DFT results

rev-vdW-DF2 run on dissociation of adsorbed SiI₃CH₃ into SiI₂CH₃* and I* on Si-terminated C54 TiSi₂(111) finished: Si-I distance in the transition state (breaking bond) = 2.61 Å, magnitude of the transition state's imaginary frequency (rigid slab) = 38 cm-1, net Bader charge on the adsorbate in the transition state = -0.11 e, zero-point correction to the forward barrier = -0.02 eV
PBEsol ΔSCF on r²SCAN geometries run on 4H-silicon carbide (space group No. 186), substitutional O on the C site, 4H polytype, charge 0, on the C site with 4 Si at 1.89 Å, atom: C with 4 Si at 1.90 to 1.91 Å, 3.1 Å from the defect (remark: such values missed their lab check) finished: core-level C 1s binding-energy shift (relative to the same site in the perfect crystal) = 0.31 eV, core-level C 1s binding-energy shift (relative to the mean over C's sites in the perfect crystal) = 0.28 eV
optB86b-vdW on r²SCAN geometries run on Ta (space group Im-3m), neutral Ta vacancy (remark: not checked against measurements) finished: formation energy = 3.19 eV
r²SCAN-D4/SMD//B3LYP-D4 with no outer waters and a literature proton hydration energy run on reaction [TiF(OH)(H₂O)₄]²⁺ ⇌ [TiOF(H₂O)₄]⁺ + H⁺ in aqueous solution (remark: the same calculation in ωB97M-V/SMD missed its lab check; the method's mean absolute error on like measurements is 4.0 log units) finished: pKa at 25 °C = -6.5
DFT (r2SCAN) run on a C dangling bond (backed by three Si) with added F near the interface of SiO2 on the polar faces of 4H-SiC (model 3), 0.9 Å into the 4H-SiC from interface 2, the C face, (000-1), of 4H-SiC against SiO2 (remark: one site in one model; the site was built around H, so may be tight; a lower structure may be missing; a nearby site is lower; a lower state of another sort isn't counted; includes a wider rearrangement of the stack; not checked against measurements) finished: binding energy (positive if bound) relative to interstitial F 7.1 Å into the 4H-SiC (Fermi level at the CBM of 4H-SiC) = 1.74 eV
r²SCAN on r²SCAN+rVV10 geometries run on non-crystalline SiO₂ carrying 4.1 OH per nm² of surface, surface O atom (bonded to Si, and to Al of the adsorbate; 2.2 Å below the adsorbate-free surface's top heavy atom) beside reacted AlMe3 (split into C2H6Al (on O) and CH3 (on Si)), coverage 0.69 × 10¹⁴ cm⁻² (remark: one small patch, and a learned potential made the glass; the surface is metastable, as it has a lower form; other products may be lower) finished: Bader charge of O (ground state) = -1.62 e, Bader charge of O (with the core hole, counting its charge) = -0.90 e
ωB97M-V//ωB97X-D3(BJ) run on gaseous PClBr2, name: dibromochlorophosphine (remark: not checked against measurements) finished: adiabatic ionization energy = 9.50 eV, vertical electron affinity = 0.08 eV, adiabatic electron affinity = 1.58 eV, anion vertical detachment energy = 3.71 eV
DFT (PBEsol) run on Mo Σ7 (321)[-111] symmetric tilt GB (bcc) containing Mg, 0.93 nm² per solute atom (remark: only its sign in r2SCAN was checked against measurements) finished: Rice-Wang change in the work of separation per solute atom (negative if embrittling) (solute at its most stable site on either fracture surface) = -1.40 eV
PBE0-D3(BJ)//ωB97X-D3(BJ) run on intermediate in the gas-phase formation of Al(CH₃)₂I and AlClI₂ from Al(CH₃)₂Cl and AlI₃ via ligand exchange, spin singlet, original and newly formed bonds coexisting (remark: not checked against measurements) finished: enthalpy at 298 K relative to the separated reactants = -124.9 kJ/mol
r²SCAN on r²SCAN+rVV10 geometries run on Si(100)-(2×1), with one OH and one H on each dimer, and every OH on the same side of the row, Cl atom (in Cl3Hf; bonded to Hf; one of 3 alike) of the adsorbed product of the step O-H* + HfCl4 → O-HfCl3* + HCl, coverage 0.85 per nm² (remark: the product may have lower forms) finished: Bader charge of Cl (ground state) = -0.64 e, Bader charge of Cl (with the core hole, counting its charge) = 0.09 e, adsorbate's gain of Bader electrons with the core hole (which overstates the charge transfer) = 0.17, range of the initial-state Cl 2p3/2 shifts over the like atoms (highest less lowest) = 0.23 eV
HSE06 on r²SCAN+rVV10 geometries run on a vacancy of Li at the 180° domain wall on (11-20) in R3c LiTaO3, the Y wall, charge -1, defect at (0.25, 0.25, 0.25) of the non-polar parent's rhombohedral cell, one defect per 81 Å² of wall (remark: not checked against measurements) finished: barrier for the same area of wall without the defect = 0.099 eV
BEEF-vdW on rescaled rev-vdW-DF2 geometries run on Cl in place of one Rh atom 1.8 Å below the Rh(100) surface (remark: the same calculation in rev-vdW-DF2 missed its lab check on pure metals; metastable, as the impurity lies over 1 eV lower away from the site) finished: substitution energy (Cl taken from gaseous HCl minus ½ H2, Rh returned to solid Rh) = 3.63 eV, segregation energy (from the like site 3.7 Å deep, negative if this site is favored) = 0.16 eV
binary-encounter-Bethe (BEB) theory on Hartree-Fock orbitals with an ωB97M-V threshold run on gaseous Al(NMe2)2, name: bis(dimethylamido)aluminium (remark: not checked against measurements) finished: electron-impact ionization rate coefficient (Maxwellian electrons, kT = 2 eV) = 9.8e-16 m³/s, electron-impact ionization rate coefficient (Maxwellian electrons, kT = 3 eV) = 5.6e-15 m³/s, electron-impact ionization rate coefficient (Maxwellian electrons, kT = 5 eV) = 2.9e-14 m³/s, electron-impact ionization rate coefficient (Maxwellian electrons, kT = 10 eV) = 1.4e-13 m³/s
r²SCAN+rVV10 run on F₂ adsorbed on bare θ-TaN(0001), ending in Ta, coverage 1.12 per nm², reacted: split into 2 × F (on Ta), 1 F-F bond opened (remark: this method missed its lab check; the surface is metastable, as it has a lower form) finished: reactive adsorption energy from the gas (negative if exothermic) = -10.59 eV
transition-state theory on HSE06-D3(BJ)//r²SCAN+rVV10 run on hydroxylated monoclinic ZrO₂ (-111) surface with a bridging OH density of 4.5 nm⁻², reaction O-H* + MoO2Cl2 → O-MoO2Cl* + HCl at a full inhibitor layer of aniline (bound by aniline + OH* → C6H6N* + H2O; 2.3 per nm²), 10 Pa gas pressure, 1.33 nm² cell (remark: not checked against measurements; from a constrained structure, not a true saddle; the products lie above the transition state; with estimated vibrations) finished: Arrhenius activation energy of the reaction from the adsorbed state (400 °C) = 1.65 eV, log10 of the rate constant of the reaction from the adsorbed state in s⁻¹ (400 °C) = 0.9, log10 of the reaction probability per collision (400 °C) = -1.1
ωB97M-V/SMD//B3LYP-D4 run on wet-etch step in which HF and H₃O⁺ in water jointly break the Ge-Si bond of the SiGe cluster model Ge(SiH₃)(OH)₂-SiH₃, 3 more waters included explicitly, 1 mol dm⁻³ etchant with its components already associated, proceeds associatively (remark: this method missed its lab check; in ωB97M-V/SMD it lies below a neighboring minimum, so is no barrier from that side) finished: Gibbs energy of the second transition state relative to the separated reactants (Ge-Si breaks and H transfer, 25 °C) = 157.6 kJ/mol, Gibbs energy of the third transition state relative to the separated reactants (2 H transfers, 25 °C) = 155.9 kJ/mol
RPBE//r²SCAN+rVV10 run on CoCl2(10-14) with one added CoCl2 unit, reaction Co(TMEDA)* + 2 Cl* → CoCl2(TMEDA)(g) (TMEDA = tetramethylethylenediamine) at the added Co atom (originally bonded to 4 Cl), 1.49 nm² cell (remark: not checked against measurements; its electronic state is in doubt) finished: desorption energy of the etch product = 0.00 eV
HSE06 on r²SCAN+rVV10 geometries run on unsupported (001) nanosheet comprising 6 cationic layers of orthorhombic Pca21-Hf₀.₅Zr₀.₅O₂, polar axis c, Hf and Zr in alternate planes, with 1 × (O added as a peroxide) on each face per 26 Å² cell, faces named by its polarization as cut (remark: not checked against measurements; the film left that phase as it relaxed, and what it became depends on the search; the k-mesh can miss a band edge) finished: ionisation energy (polarization's positive face) = 7.90 eV, ionisation energy (polarization's negative face) = 7.90 eV, electron affinity (polarization's positive face) = 2.77 eV, electron affinity (polarization's negative face) = 2.77 eV, theoretical band gap (counting any surface states) = 5.1 eV
optB86b-vdW on r²SCAN geometries run on TiN (titanium nitride) (space group No. 225), substitutional Fe on the N site (remark: not checked against measurements) finished: solution energy (against bulk Fe and N2) = 6.50 eV
RPBE//rev-vdW-DF2 run on the reaction CH3N* → CH2N* + H* on Ni/Si-terminated NiSi(111) finished: activation barrier from the adsorbed reactant = 1.11 eV
DD-PBE0 + transition-state theory with r²SCAN prefactors run on an O vacancy in amorphous In-Ga-Zn oxide (In:Ga:Zn = 2:1:3), mean over samples (remark: a learned potential made the glass; not checked against measurements) finished: activation energy of the defect's diffusivity (charge +2, 100 to 400 °C) = 1.40 eV
rev-vdW-DF2 run on Al(acac)(CH3) adsorbed on Al-terminated RuAl(100), acac: acetylacetonate (remark: this method missed its lab check) finished: formation energy (against Al(s), CH4(g), H2O(g) and H2(g)) = 1.93 eV
transition-state theory on RPBE with r²SCAN+rVV10's prefactor run on stepped W(110) surface with a single Mo adatom at a close-packed step (remark: the same calculation in r2SCAN+rVV10 missed its lab check on barriers) finished: rate per path of hopping on the terrace (25 °C) = 0.037 s⁻¹, rate per path of hopping on the terrace (100 °C) = 21 s⁻¹, rate per path of hopping on the terrace (250 °C) = 29000 s⁻¹, rate per path of hopping on the terrace (400 °C) = 1.6e+06 s⁻¹
r²SCAN+rVV10 run on tetragonal (P42/nmc) Hf0.5Zr0.5O2 with Lu on 18.8% of the cation sites and compensating vacancies on 4.69% of the O sites, stress-free, one quasi-random Hf13Zr13Lu6O61 cell (remark: nearer to cubic than to tetragonal) finished: mean Born effective charge of Lu = 3.90 e, mean Born effective charge of Hf = 5.20 e, mean Born effective charge of Zr = 5.33 e, mean Born effective charge of O = -2.63 e
DFT (r2SCAN) run on zinc-blende SiGe (space group F-43m), interstitial F next to interstitial O, an ordered alloy, charge -1, Cs symmetry, atom: the defect's O, with 1 Si and 1 Ge as neighbours (remark: the defect has a further local mode, which wasn't calculated) finished: on-site force constant (stiffest axis, with all other atoms held) = 40.2 eV/Å², on-site force constant (middle axis, with all other atoms held) = 13.6 eV/Å², on-site force constant (softest axis, with all other atoms held) = 1.48 eV/Å²
rev-vdW-DF2//r²SCAN+rVV10 run on H-covered GaP(001), 2×2 reconstructed, reaction Mg(C5H5)2(g) + H* → MgC5H5* + C5H6(g) (exchange with a surface group; the molecule's C atom bonds to the surface group's H atom, and the rest of the molecule stays on the surface) at a surface P atom, one H adsorbed on each dimer, 1.18 nm² slab cell (remark: not checked against measurements) finished: adsorption energy before reaction (negative if bound) = -0.64 eV, reaction energy (from the separated reactants to the separated products) = 0.05 eV, reaction energy (from the separated reactants to the adsorbed products, before desorption) = -0.30 eV, desorption energy of the gaseous product = 0.36 eV
B2GP-PLYP-D3(BJ)//ωB97X-D3(BJ) run on gaseous SeHEt, name: ethylhydridoselenium (remark: not checked against measurements) finished: adiabatic ionization energy = 8.72 eV
r²SCAN with semicore states run on amorphous multicomponent oxide with In, Ga and Zn cations in a mole ratio of 1:3:6, O atom (bonded to 1 Ga and 2 Zn at 1.80 to 1.89 Å), pristine structure from quench run 2 (remark: such values missed their lab check; a learned potential made the glass) finished: quadrupole coupling C_Q of ¹⁷O = 3.11 MHz
RPBE on rescaled r²SCAN geometries run on CuAl₂ (copper dialuminide) (space group No. 140), interstitial-interstitial C–N complex, θ-phase supercell with 96 lattice sites, C–N distance 2.78 Å, 2 shared host neighbours, 4 Al around C and 4 around N (remark: not checked against measurements) finished: binding energy (positive if they attract) = -0.466 eV
PBEsol + transition-state theory with r²SCAN vibrations run on Al₃Ti (titanium trialuminide) (space group No. 139), TiAl3-type (D0_22), 0.2 at.% Al-rich (remark: the same calculation in r2SCAN missed its lab check on diffusion in compounds; a lower path may exist) finished: Arrhenius activation energy at 300 °C of the net-transport (not tracer) diffusivity of Al (along c) = 3.55 eV, log10 of the net-transport (not tracer) diffusivity of Al in cm²/s at 100 °C (along c) = -48.5, log10 of the net-transport (not tracer) diffusivity of Al in cm²/s at 300 °C (along c) = -31.8, log10 of the net-transport (not tracer) diffusivity of Al in cm²/s at 400 °C (along c) = -27.1
r²SCAN + SOC run on LuGe₂ (space group No. 63) (remark: not checked against measurements) finished: electron-phonon coupling constant λ = 0.636, transport electron-phonon coupling constant λ_tr (along a) = 0.743, transport electron-phonon coupling constant λ_tr (along b) = 0.640, transport electron-phonon coupling constant λ_tr (along c) = 0.715, logarithmic average phonon energy ω_log = 13.4 meV
PBE0-D3(BJ) run on gaseous TaMe5 finished: dipole moment = 1.35 D, HOMO energy = -7.15 eV, theoretical HOMO-LUMO gap = 5.72 eV, zero-point energy = 458.5 kJ/mol, standard entropy at 298 K = 448 J/(mol K), harmonic wavenumber of the strongest infrared band = 1196 cm-1